DFT results

| Crystal | Space group | Case | Method | Remark | Result |
|---|---|---|---|---|---|
| Al4CO4 (aluminum tetraoxycarbide) | Cmc21 | C-site Br (Br_C), on 1 of 6 sublattice sites | r²SCAN | - | net spin magnetization integrated over the cell 1 μ_B; largest local spin magnetic moment μ_spin 0.088 μ_B |
| In5Ga2P3As4 | Cm | neutral vacant In site (Va_In) (site 2 of 5), 42 atoms per supercell | PBEsol | doubtful: the moment doesn't fit the electron count, so bands are partly filled on this k-mesh | net spin magnetization integrated over the cell 0.555 μ_B; largest local spin magnetic moment μ_spin 0.104 μ_B |
| NaBeAs | P63/mmc | neutral vacant As site (Va_As), 54 atoms per supercell | HSE06 | - | net spin magnetization integrated over the cell 1 μ_B; largest local spin magnetic moment μ_spin 0.036 μ_B |
| Ba2WO5 | Pnma | Rb substituting for Ba (site 1 of 2), 1 in 8 | PBEsol | - | net spin magnetization integrated over the cell 1 μ_B; largest local spin magnetic moment μ_spin 0.152 μ_B |
| ordered ZnS0.375Se0.5Te0.125 | Pm | S-site Sb (Sb_S) (site 1 of 3), on 1 of 6 sublattice sites | r²SCAN | doubtful: the moment doesn't fit the electron count, so bands are partly filled on this k-mesh | net spin magnetization integrated over the cell 0.556 μ_B; largest local spin magnetic moment μ_spin 0.126 μ_B |
| WO3 (tungsten trioxide) | Pbcm | O-site N (N_O) (site 1 of 3), on 1 of 24 sublattice sites | HLE16 | - | net spin magnetization integrated over the cell 1 μ_B; largest local spin magnetic moment μ_spin 0.798 μ_B |
| Ba3SiO5 | P-43m | Sb substituting for Si, 1 in 4 | PBEsol | - | net spin magnetization integrated over the cell 1 μ_B; largest local spin magnetic moment μ_spin 0.140 μ_B |
| AlB2-type molybdenum diboride | - | Mo-site Cr (Cr_Mo), on 1 of 8 sublattice sites | r²SCAN | doubtful | net spin magnetization integrated over the cell 2.522 μ_B |
| CoMn2TiO6 | R3 | Mn-site Cd (Cd_Mn) (site 1 of 2), on 1 of 8 sublattice sites | N12 | - | net spin magnetization integrated over the cell 13 μ_B; largest local spin magnetic moment μ_spin 3.199 μ_B |
| CuAsSe2 | Pnma | Cu-site Mn (Mn_Cu), dopant: Mn, 6.25% | LDA | doubtful: the moment doesn't fit the electron count, so bands are partly filled on this k-mesh | net spin magnetization integrated over the cell 4.982 μ_B; largest local spin magnetic moment μ_spin 3.951 μ_B |
| Ba2AuInO4 | P4/mmm | Au-site Hg (Hg_Au), on 1 of 4 sublattice sites | r²SCAN | - | net spin magnetization integrated over the cell 1 μ_B; largest local spin magnetic moment μ_spin 0.231 μ_B |
| TiSi4C5 | Cm | Si-site P (P_Si) (site 4 of 4), on 1 of 12 sublattice sites | r²SCAN | doubtful: the moment doesn't fit the electron count, so bands are partly filled on this k-mesh | net spin magnetization integrated over the cell 0.534 μ_B; largest local spin magnetic moment μ_spin 0.109 μ_B |